DFT results

- orthorhombic In$_{3}$GaPAs$_{3}$ (space group Pmm2, No. 25), neutral P-on-In antisite (next to 4 As), 32-atom cell: DFT-PBEsol average outward displacement of the defect's nearest neighbors -0.117 Å, maximum host-atom displacement 0.191 Å
- tetragonal potassium pentafluoroaluminate (space group P4/mmm, No. 123), neutral K vacancy, 32-atom cell: DFT-PBEsol average outward displacement of the defect's nearest neighbors 0.090 Å, maximum host-atom displacement 0.228 Å